Computed values

## LaRhGeO [#129]
MACE-MPA-0 (machine-learned potential) results
formation energy: -2.02 eV/atom

## TiTaAl₂C₄ [#12]
PET-OMat-S (machine-learned potential) results
formation energy: -0.14 eV/atom